{"compound": "monoclinic Li₃AlGa₂O₆ (lithium aluminum gallium oxide)", "space_group": "C2/m", "method": "PBE+D3(BJ)", "remark": "doubtful: it includes the strain energy of another functional's geometry", "ΔHf [eV/atom]": -2.12}
{"compound": "orthorhombic Ag-Au-In compound Ag₅AuIn₂", "space_group": "C222", "method": "PET-OMat-S (machine-learned potential)", "ΔHf [eV/atom]": -0.08}
{"compound": "orthorhombic cadmium selenate (CdSeO₄)", "space_group": "Cmcm", "method": "PBE", "ΔHf [eV/atom]": -0.83, "experiment": "CdSeO4 (phase not stated): formation enthalpy -151.3 kcal/mol (298 K)"}
{"compound": "ZnSnO3", "space_group": "C2/m", "method": "PBE", "remark": "doubtful: it includes the strain energy of another functional's geometry", "ΔHf [eV/atom]": -1.45}
{"compound": "Sn2Si3C4Ge", "space_group": "P1", "method": "PET-OMat-S+D3(BJ) (machine-learned potential)", "ΔHf [eV/atom]": 0.30}
{"compound": "monoclinic NbWMoS₆ (niobium tungsten molybdenum sulfide)", "space_group": "Cm", "system": "2D sheet, 1-layer slab", "method": "PET-MAD-S 1.6 (machine-learned potential)", "remark": "doubtful: it includes the strain energy of another functional's geometry", "ΔHf [eV/atom]": -1.05}
{"compound": "Li2VO2F", "space_group": "C2/m", "method": "LDA", "remark": "doubtful: it includes the strain energy of another functional's geometry", "ΔHf [eV/atom]": -2.78}
{"compound": "rhombohedral B₂NP", "space_group": "R3m", "method": "PBE", "ΔHf [eV/atom]": -0.24}
{"compound": "orthorhombic Fe-Co-Mn-Ni compound Fe₄Co₆MnNi₅", "space_group": "Fmmm", "method": "LDA", "remark": "doubtful", "ΔHf [eV/atom]": -0.01}
{"compound": "Hf2ZrTi2N5", "space_group": "Imm2", "method": "r2SCAN+rVV10", "remark": "doubtful: it includes the strain energy of another functional's geometry", "ΔHf [eV/atom]": -2.04}
{"compound": "trigonal Hf₂ZrW₃N₆ (hafnium zirconium tungsten nitride)", "space_group": "P3", "method": "PBE", "remark": "doubtful: it includes the strain energy of another functional's geometry", "ΔHf [eV/atom]": -1.08}
{"compound": "NaSi2N3", "space_group": "Cmc21", "method": "PET-OMat-S (machine-learned potential)", "ΔHf [eV/atom]": -1.08}
{"compound": "cubic Ca₃MgSi₂ (calcium magnesium silicide)", "space_group": "Pn3̄m", "method": "MACE-MPA-0+D3(BJ) (machine-learned potential)", "ΔHf [eV/atom]": -0.35}
{"compound": "ordered InTe₀.₅Se₀.₅", "system": "2D sheet", "method": "PBEsol", "ΔHf [eV/atom]": -0.36}
{"compound": "RhPt", "space_group": "P4/mmm", "method": "PBE", "remark": "doubtful: it includes the strain energy of another functional's geometry", "ΔHf [eV/atom]": 0.00}
{"compound": "PtZnGa2Al2", "space_group": "R3m", "method": "PW91", "remark": "doubtful: it includes the strain energy of another functional's geometry", "ΔHf [eV/atom]": -0.37}